DFT results

## (0001) face of alpha-quartz SiO2 bearing 9.7 geminal silanols per square nanometer, etch step (*O)SiF3 + CF4(g) → *OCF3 + SiF4(g) (CF4 breaking the last Si-O back bond; once the site has reacted with 1 HF), 1.44 nm² supercell
r²SCAN+rVV10 results
zero-point correction to the reaction energy (from the separated reactants to the separated products): -0.01 eV

## 4H-SiC(0001) surface with each topmost Si atom terminated by one H atom, etch step (*C)3SiH + O(g) → (*C)3Si• + OH(g) (O• taking H), 0.98 nm² supercell
r²SCAN+rVV10 results
remark: on the hexagonally stacked one of this polytype's two terraces; other bonds change too
zero-point correction to the reaction energy (from the separated reactants to the separated products): -0.01 eV